Calculated properties

Task: estimate the r2SCAN meta-GGA result for TaFeRu<sub>2</sub> (Fm-3m).
Answer: density 12.54 g/cm^3, E<sub>compound</sub> − E<sub>competing</sub> phases -45 meV per atom, cohesive energy 6.62 eV per atom and density of states at the Fermi level 0.24 per eV per atom

Task: estimate the r2SCAN+rVV10 result for wolframite InTaO<sub>4</sub>.
Answer: density 8.30 g/cm^3, E<sub>compound</sub> − E<sub>competing</sub> phases -62 meV per atom and cohesive energy 6.41 eV per atom

Q: What does r2SCAN+rVV10 give for BaB<sub>2</sub>O<sub>4</sub> (C2)?
A: The density is 3.83 g/cm^3 and the cohesive energy is 6.66 eV per atom.
Experimentally, BaB2O4 (β, R3c) has a density of 3.849 g/cm³.

Task: estimate the r2SCAN+rVV10 result for CaNbVO6 (P1).
Answer: density 4.03 g/cm^3, E<sub>compound</sub> − E<sub>competing</sub> phases 27 meV per atom and cohesive energy 6.43 eV per atom

Task: estimate the r2SCAN+rVV10 result for LiSrN (P4/nmm).
Answer: density 4.34 g/cm^3 and cohesive energy 3.35 eV per atom

Task: estimate the BEEF-vdW result for Li<sub>15</sub>Cu<sub>8</sub>Si<sub>6</sub> (P-3).
Answer: density 3.19 g/cm^3 and density of states at the Fermi level 0.31 per eV per atom

Task: estimate the r2SCAN meta-GGA result for Cu<sub>3</sub>In<sub>2</sub>Ga (P6/mmm).
Answer: density 7.80 g/cm^3, E<sub>compound</sub> − E<sub>competing</sub> phases 45 meV per atom, cohesive energy 3.27 eV per atom and density of states at the Fermi level 0.30 per eV per atom

Task: estimate the r2SCAN meta-GGA result for Na<sub>3</sub>TlF<sub>6</sub> (R3).
Answer: density 4.50 g/cm^3, E<sub>compound</sub> − E<sub>competing</sub> phases 3 meV per atom and cohesive energy 3.67 eV per atom

Task: estimate the r2SCAN meta-GGA result for ordered Hf<sub>0.5</sub>Zr<sub>0.5</sub>F<sub>4</sub> (P-4).
Answer: density 6.44 g/cm^3 and cohesive energy 5.91 eV per atom

Q: What does rev-vdW-DF2 give for SnBrF<sub>3</sub> (Cmc2<sub>1</sub>)?
A: The density is 4.11 g/cm^3.

Task: estimate the r2SCAN+rVV10 result for Ge<sub>2</sub>P<sub>2</sub>S<sub>6</sub> (P-1).
Answer: density 2.98 g/cm^3 and cohesive energy 3.62 eV per atom

Task: estimate the r2SCAN meta-GGA result for Li<sub>2</sub>CdPd<sub>2</sub>O<sub>4</sub> (C2/m).
Answer: density 6.51 g/cm^3, E<sub>compound</sub> − E<sub>competing</sub> phases 75 meV per atom and cohesive energy 3.82 eV per atom

Q: What does DFT (PBEsol) give for LiLaAl<sub>4</sub>Ge<sub>2</sub> (R-3m)?
A: The density is 4.12 g/cm^3 and the density of states at the Fermi level is 0.24 per eV per atom.

Q: What does DFT (PBEsol) give for YScS2 (Fd-3m)?
A: The density is 4.40 g/cm^3 and the density of states at the Fermi level is 0.50 per eV per atom.

Q: What does r2SCAN meta-GGA give for LiTaMoO<sub>6</sub> (P-42<sub>1</sub>m)?
A: The density is 6.26 g/cm^3, the E<sub>compound</sub> − E<sub>competing</sub> phases is 0 meV per atom and the cohesive energy is 6.15 eV per atom.

Q: What does r2SCAN+rVV10 give for Al<sub>3</sub>AsSe<sub>3</sub> (Cm)?
A: The density is 3.86 g/cm^3, the E<sub>compound</sub> − E<sub>competing</sub> phases is 13 meV per atom and the cohesive energy is 4.07 eV per atom.

Q: What does r2SCAN meta-GGA give for TiSb<sub>2</sub> (I4/mcm)?
A: The density is 7.44 g/cm^3, the E<sub>compound</sub> − E<sub>competing</sub> phases is -39 meV per atom, the cohesive energy is 3.68 eV per atom and the density of states at the Fermi level is 0.18 per eV per atom.

Task: estimate the r2SCAN meta-GGA result for Zn<sub>19</sub>Si<sub>9</sub>O<sub>36</sub>(SO<sub>4</sub>) (P1).
Answer: density 4.53 g/cm^3, E<sub>compound</sub> − E<sub>competing</sub> phases 50 meV per atom and cohesive energy 4.86 eV per atom

Task: estimate the r2SCAN+rVV10 result for TlPt2S3 (P63mc).
Answer: density 8.86 g/cm^3, E<sub>compound</sub> − E<sub>competing</sub> phases -32 meV per atom and cohesive energy 4.49 eV per atom

Task: estimate the r2SCAN meta-GGA result for Sr<sub>2</sub>Rh<sub>5</sub>B<sub>4</sub> (Fmmm).
Answer: density 7.75 g/cm^3, E<sub>compound</sub> − E<sub>competing</sub> phases 1 meV per atom, cohesive energy 5.67 eV per atom and density of states at the Fermi level 0.43 per eV per atom

Q: What does rev-vdW-DF2 give for PtTe (R-3m)?
A: The density is 10.96 g/cm^3 and the density of states at the Fermi level is 0.55 per eV per atom.

Task: estimate the r2SCAN+rVV10 result for wurtzite-kesterite Cu<sub>2</sub>ZnSiSe<sub>4</sub>.
Answer: density 5.34 g/cm^3, E<sub>compound</sub> − E<sub>competing</sub> phases 0 meV per atom and cohesive energy 3.67 eV per atom
Measurements on Cu2ZnSiSe4 (orthorhombic wurtz-stannite, Pmn21) find a density of 5.25 g/cm³ (calculated from X-ray cell).

Task: estimate the r2SCAN+rVV10 result for CsBi2CuS4 (Cmc21).
Answer: density 5.96 g/cm^3, E<sub>compound</sub> − E<sub>competing</sub> phases 3 meV per atom and cohesive energy 3.46 eV per atom

Q: What does r2SCAN meta-GGA give for ordered SbOBr<sub>0.5</sub>Cl<sub>0.5</sub> (Pm)?
A: The density is 4.29 g/cm^3, the E<sub>compound</sub> − E<sub>competing</sub> phases is 20 meV per atom and the cohesive energy is 3.42 eV per atom.